First-principles data

When unstrained Fe0.5Ni0.5 (alloy, Fm-3m) is measured, the saturation moment per atom is 1.56 μB (single crystal, 300 K, disordered, volume magnetization). Within r2SCAN, Fe1 Ni1 (space group R-3m) (+1.5% (0001) biaxial strain) is found to have a magnetic moment of 1.8 μB/atom.
As measured, Fe3Al (Fm-3m) at ambient pressure has a saturation moment per atom of 1.3 μB. Within PBEsol, triiron aluminide (space group P63/mmc) (at p = 12 GPa) (remark: doubtful) is found to have a magnetic moment of 1.5 μB/atom.
Experiment gives SrRuO3 (GdFeO3-type orthorhombic perovskite, Pnma) a saturation moment per atom of 0.32 μB (approximate). Within RPBE, cubic perovskite SRO is found to have a magnetic moment of 0.3 μB/atom.
Zn2MnP2O9 (space group I4cm) was studied in PBE+U, where its magnetic moment equals 0.2 μB/atom.
Within revPBE, CaMnTe2 (space group C2/m) (-1.5% uniaxial strain along [010]) is found to have a magnetic moment of 0.0 μB/atom.
PtNi5 (space group P2/m) (+2.25% uniaxial strain along [010]) was studied in optB88-vdW, where its magnetic moment equals 0.6 μB/atom.
Within PBEsol, Mn1 Ni1 O6 Ti2 (space group R3) (remark: not the ground state; doubtful) is found to have a magnetic moment of 0.7 μB/atom.
MnCl2 (space group C2/m) (+2% uniaxial strain along [100]) was studied in HSE06, where its magnetic moment equals 0.0 μB/atom.
Within PBE, Al1 Bi1 Ce2 O6 (space group P4/mmm) is found to have a magnetic moment of 0.2 μB/atom.
A sheet of VAsI was studied in PBEsol, where its magnetic moment equals 0.3 μB/atom.
F3 Nb1 O2 V1 (space group P-1) was studied in PBE+U, where its magnetic moment equals 0.0 μB/atom.
Cs2 F5 O1 V1 (space group Cmcm) was studied in PBE+U, where its magnetic moment equals 0.0 μB/atom.